First-principles data

At the r2SCAN+rVV10 level, the reaction O-Hf(C5H5)(NMe2)2* + OH → O-Hf(C5H5)(NMe2)(OH)* + NMe2 (ligand's substitution by a radical; following O-H* + HfCp(NMe2)3 → O-Hf(C5H5)(NMe2)2* + HNMe2; the grafted Hf is bonded to one O of the surface) on hydroxylated α-cristobalite SiO$_2$(101) with 4.9 single silanols per nm² (surface cell area 1.63 nm²) shows a bond distance of the new Hf-O bond in the product state of 1.98 Å.

According to r2SCAN+rVV10, the reaction HfCl4 → HfCl3* + Cl* on bare amorphous HfO$_2$ surface (1.19 nm² surface unit cell) (remark: one patch of a glass that a learned potential made; other bonds change too) has a product-state length of the newly formed Hf–O bond of 1.94 Å and a product-state length of the newly formed Cl–Hf bond of 2.39 Å.